Computed values

Within DFT-PBEsol, monoclinic GeWO5 [Cm] is found to have a formation energy of -1.8 eV/atom.